Calculated properties

Compound  Symmetry  System  Method  Remark  Result  lab value
Ge$_{3}$O$_{8}$Ti  Immm, orthorhombic  -  DFT-HSE06  -  calculated minimum direct band gap 3.443 eV  -
C$_{2}$HfSi  P6$_{3}$mc, hexagonal  cell parameters taken from TiSiC$_{2}$  PBE0  -  calculated bandgap energy 2.31 eV  -
NaI  Pm-3m  -  DFT (LDA)  -  calculated bandgap energy 2.19 eV  NaI (phase not stated): band gap = 5.9 eV (single crystal, direct)
In3Ga2AlP6  Cm  +0.75% biaxial strain in the (001) plane  HSE06@PBE  -  calculated bandgap energy 1.91 eV  -
ordered Mg$_{0.5}$Hg$_{0.5}$Te  Fd$\bar{3}$m, cubic  -  r²SCAN+D3(BJ)  doubtful: it includes the strain energy of another functional's geometry  heat of formation -0.45 eV/atom  -
fluorite IrO2  Fm-3m  -  DFT-PBE  -  average DOS within approximately ±0.2 eV of the Fermi level 0.464 states/eV per atom; Fermi velocity averaged over the Fermi surface 4.585 10⁵ m/s  -
Fe$_{4}$Pt  I4/mmm, tetragonal  -  DFT-PBEsol  without LO-TO splitting  highest phonon wavenumber at q = 0 (without LO–TO splitting) 289 cm⁻¹  -
TaRuRhCo  Pmmm  -  DFT (LDA)  -  average DOS within approximately ±0.2 eV of the Fermi level 0.894 states/eV per atom; Fermi velocity averaged over the Fermi surface 3.958 10⁵ m/s  -
HfTa2Si6  C222  -  DFT-PBE  -  mean atomic volume 15.1 Å³ per atom  -
Si$_{2}$TaTi  Pmm2, orthorhombic  -  DFT-PBEsol  -  mean atomic volume 14.9 Å³ per atom  -
AlCu$_{3}$  Pmmn, orthorhombic  +1% (010) biaxial strain, out-of-plane dimension fixed  DFT-PBEsol  -  average DOS within approximately ±0.2 eV of the Fermi level 0.332 states/eV per atom  -
ZrPdS4  P2/m  -  HSEsol  -  calculated bandgap energy 0.51 eV  -
CsCaClI2  P4/mmm  -  HSE06@PBE  -  calculated bandgap energy 4.97 eV  -
ordered Sn$_{0.5}$Ge$_{0.5}$O$_{2}$  P2$_{1}$/c, monoclinic  (100) biaxial strain, ε = +1.5%  HSE06@PBE  -  calculated minimum direct band gap 2.303 eV  -
stannite Cu2ZnSiTe4  I-42m  -  DFT-PBE  -  calculated minimum direct band gap 0.291 eV  band gap = 1.47 eV (stannite, 300 K, direct)
PtSeTe  P3m1, trigonal  0.5 GPa  PBE+D3(BJ)  -  a 3.919 Å; c lattice constant 4.878 Å; ρ 10.28 g/cm3; mean nearest-neighbor separation 2.607 Å; minimum first-shell coordination distance d$_{min}$ of Se 2.584 Å; first-shell Se bond distance (max.) 2.584 Å  -